With hybrid DFT (HSE06), we obtain for C on B's site next to a vacancy of B in BN in F-43m (charge 0, spin 1, about Cs symmetry, nucleus: B with 4 N at 1.51 to 1.58 Å, 3.04 Å from the atom with the most spin, mean of 2 alike) a nuclear quadrupole coupling constant of ¹¹B of -0.46 MHz, an EFG asymmetry (V<sub>xx</sub> − V<sub>yy</sub>)/V<sub>zz</sub> of 0.54, an integrated spin magnetization in the atom's Voronoi volume of -0.008 electrons, a s-projected spin magnetization within the atom's PAW sphere of -0.004 electrons and a net p-electron spin within the atom's projector augmented-wave sphere of -0.012 electrons.